We ran DFT (r2SCAN) on Au_i migration in zinc-blende ZnTe (singly negative) (remark: this method missed its lab check) and found that its migration barrier (in all three dimensions) is 0.55 eV.